Simulation summary

When a surface O atom (bonded to Hf, and to Mo of the adsorbate; 2.5 Å below the adsorbate-free surface's top heavy atom) beside intact adsorbed MoF6 on amorphous HfO₂ with a surface fluorine density of 6.7 nm⁻² (surface coverage 0.84 nm⁻²) is calculated with HSE06 ΔSCF on r²SCAN+rVV10 geometries (remark: its lab check passed, but had no case like this; one small patch, and a learned potential made the glass; the surface is metastable, as it has a lower form; a bond of the surface opens; less sure, as electrons probably drifted into a level that the hole pulls down), the core-level O 1s binding energy (from the vacuum level of the adsorbate-free surface, calibrated to one measured line) is 537.15 eV and the core-level O 1s binding-energy shift (relative to the substrate's own line) is 1.52 eV.